Compound	Symmetry	System	Functional	Remark	Result
Al4CO4 (aluminium tetraoxycarbide)	Cmc2_1	magnesium substitutional on aluminum (Mg_Al), site 4a at 0 0.06 0	DD-RSH-CAM	further charges may be stable	(0/1+) donor level above the valence band 0.93 eV; (0/1+) donor level below the conduction band 5.79 eV; (1−/0) acceptor level above the valence band 3.21 eV; (1−/0) acceptor level below the conduction band 3.51 eV
AlSr3As3	Cmce	antisite arsenic on the aluminum sublattice (As_Al)	HSE06 hybrid DFT	-	(1+/2+) double donor level above the valence band 0.45 eV; (1+/2+) double donor level below the conduction band 1.14 eV; (0/1+) donor level above the valence band 0.69 eV; (0/1+) donor level below the conduction band 0.89 eV; (1−/0) acceptor level above the valence band 1.26 eV; (1−/0) acceptor level below the conduction band 0.32 eV
w-aluminium nitride	-	hafnium substitutional on aluminum adjacent to a zinc substitutional on aluminum (Hf_Al–Zn_Al)	r2SCAN meta-GGA	-	(0/1+) donor level above the valence band 0.07 eV; (1−/0) acceptor level above the valence band 4.78 eV
NbCuS3	Pnma	tungsten substitutional on niobium (W_Nb)	HSE06 hybrid DFT	further charges may be stable	(0/1+) donor level above the valence band 0.53 eV; (0/1+) donor level below the conduction band 0.48 eV
BaHf2O5	C2/m	interstitial Hf	r2SCAN with HSE06 band edges	further charges may be stable	(3+/4+) transition level above the valence band 4.05 eV; (3+/4+) transition level below the conduction band 1.06 eV; (2+/3+) triple donor level above the valence band 4.16 eV; (2+/3+) triple donor level below the conduction band 0.95 eV
Al7Sr6O16F	I-42d	antisite fluorine on the oxygen sublattice (F_O), site 16e at 0.07 0.19 0.31	r2SCAN with HSE06 band edges	-	(1−/1+) transition level above the valence band 4.89 eV; (1−/1+) transition level below the conduction band 0.38 eV
geikielite (magnesium titanium trioxide)	-	lithium substitutional on magnesium (Li_Mg)	HSE06 hybrid DFT	further charges may be stable	(1−/1+) transition level above the valence band 0.92 eV; (1−/1+) transition level below the conduction band 4.39 eV
T2-Al2MgC2	P-3m1	magnesium vacancy (V_Mg)	HSE06 hybrid DFT	further charges may be stable	(1−/0) acceptor level above the valence band 0.02 eV; (1−/0) acceptor level below the conduction band 2.47 eV; (2−/1−) double acceptor level above the valence band 0.09 eV; (2−/1−) double acceptor level below the conduction band 2.40 eV
α-Al2O3	R-3c	C on Al's site next to C on Al's site	r2SCAN meta-GGA	C_Al–C_Al(-4) may not be converged; C_Al–C_Al(-6) may not be converged	(6−/4−) transition level above the valence band 6.08 eV
periclase (magnesium monoxide)	-	interstitial silver atom (Ag_i)	HSE06 hybrid DFT	-	(2+/3+) triple donor level above the valence band 0.16 eV; (2+/3+) triple donor level below the conduction band 6.38 eV; (1+/2+) double donor level above the valence band 0.84 eV; (1+/2+) double donor level below the conduction band 5.70 eV; (0/1+) donor level above the valence band 5.64 eV; (0/1+) donor level below the conduction band 0.90 eV
In2Cu2TeS3	C2	nitrogen substitutional on sulfur (N_S), site 2b at 0 0.2 0.5	r2SCAN with HSE06 band edges	-	(1−/0) acceptor level above the valence band 0.16 eV; (1−/0) acceptor level below the conduction band 0.88 eV
pyrochlore scandium pyrosilicate	Fd-3m	scandium vacancy (V_Sc)	r2SCAN with HSE06 band edges	-	(3−/2−) triple acceptor level above the valence band 1.57 eV; (3−/2−) triple acceptor level below the conduction band 4.11 eV